Within r2SCAN+rVV10, SiBr2Cl4 (space group C2) is found to have a formation energy of -1.02 eV per atom.

rhombohedral Hf5Al2N3 (space group R-3m) was studied in r2SCAN, where its formation energy equals -1.31 eV per atom.

thoreaulite (Ta2SnO6) was studied in r2SCAN+rVV10, where its formation energy equals -2.79 eV per atom.

Within PBEsol, rhombohedral CdAgBr3 (space group R3c) is found to have a formation energy of -0.59 eV per atom.

Within r2SCAN+rVV10, tetragonal Li2SbBr4 (space group I4/mmm) is found to have a formation energy of -1.08 eV per atom.

Within r2SCAN, cubic GaBiBa2O6 (space group Fm-3m) is found to have a formation energy of -2.16 eV per atom.

Within r2SCAN, monoclinic Na4P2S6 (space group C2/m) is found to have a formation energy of -1.01 eV per atom.

tetragonal ordered Ba0.5Sr0.5Si2 (space group I-4m2) was studied in r2SCAN, where its formation energy equals -0.39 eV per atom.

Within r2SCAN+rVV10, hexagonal CuCa (space group P63/mmc) is found to have a formation energy of -0.07 eV per atom.

Within r2SCAN, ZnPt(CN)4 (space group Immm) (no spin) is found to have a formation energy of 0.13 eV per atom.

CaPd2As2 (space group I4/mmm) was studied in r2SCAN+rVV10, where its formation energy equals -0.80 eV per atom.

Within r2SCAN, tetragonal TiCaN2 (space group P4/nmm) is found to have a formation energy of -1.64 eV per atom.